DFT results

| Crystal | Symmetry | System | Theory | Remark | γ_surf [J/m²] |
|---|---|---|---|---|---|
| lanthanum nickel silver silicide LaNiAgSi2 | P4/nmm | (100)-oriented surface, 4.2 Å thick film | DFT-LDA | doubtful: it includes the strain energy of another functional's geometry | 1.52 |